Within ωB97X-D3(BJ), the gas-phase ligand exchange WOF4 + AlH(CH3)2 → WH(O)F3 + Al(CH3)2F is found to have a newly formed W–H bond distance in product 1 of 1.71 Å, a BO_Mayer(W–H) of the new bond in product 1 of 0.94, a q_W (Hirshfeld, product 1) of 0.90 e, a r(Al–F) for the bond formed in the second product of 1.67 Å, a BO_Mayer(Al–F) of the new bond in product 2 of 1.06 and a charge on the aluminum centre in the second product by Hirshfeld partitioning of 0.65 e.
Within ωB97X-D3(BJ), gaseous WHCl2⁻ (quintet, anion of: dichlorohydridotungsten) is found to have an internuclear separation R(W–H) of 1.733 Å, a shortest central atom–ligand distance d(W–Cl) of 2.395 Å, a maximum W–Cl distance (central atom to ligand) of 2.408 Å, a Cl–W–Cl interatomic angle of 149 deg, a smallest chlorine–tungsten–hydrogen angle of 94 deg and a θ_max(Cl–W–H) of 117 deg.
the reactant complex of the gas-phase abstraction WH2Cp2 + NH2 → WHCp2 + NH3 (in the doublet electronic state) was studied in ωB97X-D3(BJ), where its W–H distance (bond broken in the reaction) equals 1.70 Å, its MBO of the W–H bond that breaks in the reaction equals 0.90, its N-H bond distance (bond that forms during the reaction) equals 3.10 Å and its Mayer bond order of the new N–H bond made by the reaction equals 0.00.
the gas-phase protolysis WH2Cp2 + HCl → WHCp2Cl + H2 was studied in ωB97X-D3(BJ), where its length of the first reactant's tungsten–hydrogen bond undergoing reaction equals 1.70 Å, its W-H Mayer BO (reacting bond, reactant 1) equals 0.90, its net charge on the W atom in reactant 1 by Hirshfeld partitioning equals 0.17 e, its second reactant's reacting H–Cl bond length equals 1.28 Å and its second-reactant Mayer bond order for the H–Cl bond that undergoes reaction equals 0.99.